First-principles data

Within HSE06, Co at an interstitial site (Co(i)) in corundum-type Ga2O3 (remark: a lower state may be missing; this method missed its lab check on levels) is found to have an E_ZPL (hole capture, initial charge +1) of 3.70 eV, a lattice relaxation energy for hole capture by the +1 charge state of 1.21 eV, an average phonon energy for hole capture in charge state +1 of 65 meV, a lower-bound estimate of the Huang–Rhys parameter S for hole trapping in charge state +1 of 18.6, a crossing-point barrier for nonradiative multiphonon hole capture by the center in charge state +1 of 1.27 eV and a PL peak position for radiative hole capture by the +1 charge state of 2.48 eV. Within DD-RSH-CAM, Re on Si's site in 4H-SiC [P63mc] (on the 2b site with 4 C neighbours at a mean 1.89 Å) is found to have an E_ZPL (hole capture, initial charge 0) of 2.08 eV, a lattice relaxation energy for hole capture by the 0 charge state of 0.26 eV, an average phonon energy for hole capture in charge state 0 of 85 meV, a lower-bound estimate of the Huang–Rhys parameter S for hole trapping in charge state 0 of 3.0, a crossing-point barrier for nonradiative multiphonon hole capture by the center in charge state 0 of 3.21 eV and a PL peak position for radiative hole capture by the 0 charge state of 1.82 eV. Within DD-RSH-CAM, a Cd substitutional on Ga (Cd(Ga)) in GaN (remark: this method missed its lab check on levels) is found to have a 0–0 transition energy for electron capture starting from charge state 0 of 2.73 eV, a relaxation energy for electron capture in charge state 0 of 0.48 eV, an average phonon energy ⟨ħω⟩ for electron trapping at a defect of charge 0 of 59 meV, a lower-bound Huang-Rhys factor for capture of an electron by the defect with charge 0 of 8.1, a classical electron capture barrier for charge state 0 of 2.66 eV and a PL peak position for radiative electron capture by the 0 charge state of 2.25 eV. Sn on Ta's site in ferroelectric LiTaO3 [R3c] was studied in DD-RSH-CAM (remark: this method missed its lab check on levels), where its 0–0 transition energy for electron capture starting from charge state 0 equals 4.70 eV, its relaxation energy for electron capture in charge state 0 equals 1.69 eV, its average phonon energy ⟨ħω⟩ for electron trapping at a defect of charge 0 equals 54 meV, its lower-bound Huang-Rhys factor for capture of an electron by the defect with charge 0 equals 31.1, its classical electron capture barrier for charge state 0 equals 1.34 eV and its PL peak position for radiative electron capture by the 0 charge state equals 3.01 eV.